Simulation summary

r²SCAN with HSE06's shift gives amorphous Al2O3-HfO2-Ta2O5 (molar ratio 27.5:55.1:17.4) (remark: a learned potential made the glass) a calculated optical band gap (Tauc) of 4.93 eV and a n (λ = 633 nm) of 1.987. r²SCAN+rVV10 predicts that amorphous B39Zn30Si26P5 oxide (remark: a learned potential made the glass) has a density ρ of 2.978 g cm⁻³, an E of 61.2 GPa, a mean cation coordination number of 3.74, a bond length (mean) of 1.666 Å and a formation energy of -2.42 eV atom⁻¹. r²SCAN+D3 gives amorphous Ge10S70Si20 (remark: a learned potential made the glass) a formation energy of -0.461 eV atom⁻¹. r²SCAN with HSE06's shift gives amorphous HfO2-TiO2-La2O3-SiO2 (molar ratio 46.2:38.5:9.9:5.5) (remark: a learned potential made the glass) a calculated optical band gap (Tauc) of 4.39 eV and a n (λ = 633 nm) of 2.136.